DFT results

| crystal | space group | case | experiment | method | result |
|---|---|---|---|---|---|
| Sn<sub>3</sub>ZrSe<sub>8</sub> | P-1, No. 2 | sulfur incorporated on the selenium sublattice (SSe) (site 1 of 4), 1/16 substitution | - | HSE06 hybrid DFT | calculated largest eigenvalue gap in the neighborhood of the Fermi level 0.428 eV; calculated electronic gap between occupied and empty levels 0.428 eV |
| MgInAlTe4 | I-4 | - | - | HSE06 hybrid DFT | calculated largest eigenvalue gap in the neighborhood of the Fermi level 2.197 eV; calculated electronic gap between occupied and empty levels 2.197 eV |
| SnHgK<sub>2</sub>Se<sub>4</sub> | I-42m, No. 121 | - | SnHgK2Se4 (tetragonal): band gap = 2.01 eV | HSE06 hybrid DFT | calculated largest eigenvalue gap in the neighborhood of the Fermi level 2.427 eV; calculated electronic gap between occupied and empty levels 2.427 eV |
| NaAgV2O4F4 | P2/c | Mo substituting for V, 1 in 8 | - | HSE06 hybrid DFT | calculated largest eigenvalue gap in the neighborhood of the Fermi level 2.666 eV; calculated electronic gap between occupied and empty levels 2.666 eV; total magnetic moment per cell 1 μ_B; highest spin magnetic moment among all atomic sites 0.780 μ_B |